Crystal  Space group  System  Theory  Result  measured
Heusler LiPd2Ge  Fm-3m  -  DFT-LDA  average DOS within approximately ±0.4 eV of the Fermi level 0.467 states/eV per atom  -
Pd (001)  -  7.8 Å thick  GGA-PBE  surface formation energy 1.52 J/m2  Pd (fcc, Fm-3m): mean surface energy = 2.1 J/m²
Ca3Zn6As3BiP2  P31m  -  optB88-vdW  harmonic average of the effective mass of holes over crystal directions 0.148 mₑ  -
TaPt3SSe7  P3m1  neutral S-on-Se antisite (site 5 of 7), 36-atom cell  PBE+D3(BJ)  mean outward relaxation of the nearest neighbours around the defect -0.282 Å; largest atomic shift in the host crystal 0.311 Å  -
Na2HgO2  -  (110)-oriented film, approximately 7 Å thick, with Cu on the outermost Hg sites  PBE+D3(BJ)  EA 4.00 eV  -
orthorhombic Ni2GeSi (100)  Pmn21  6.8 Å thick  GGA-PBE  surface formation energy 1.58 J/m2  -
trigonal Sr2CaF6 (11-20)  P-3m1  3.9 Å thick  DFT-LDA  mean distance to the closest neighbouring atom 2.270 Å; extent of the slab's atomic coordinates along the surface normal 2.112 Å; minimum interatomic distance 2.200 Å  -
tetragonal HfTi2N3  I4/mmm  point defect V_N (q = 0) (next to 1 Hf and 5 Ti), 30-site supercell, all Δμ = 0 relative to the elemental phases  GGA-PBEsol  formation energy E_f 3.23 eV  -